Calculations on In2Ag2GeS6(110) (Cc) with r2SCAN meta-GGA (remark: may be polar) yield a surface energy of 0.40 J/m². Calculations on KHS3(110) (P21) with r2SCAN+rVV10 yield a surface energy of 0.27 J/m². With r2SCAN+rVV10, we obtain for the (041) surface of HfTe5 (Cmcm) a surface energy of 0.23 J/m². Calculations on VTiO3(0001) (R-3) with r2SCAN meta-GGA yield a surface energy of 1.55 J/m².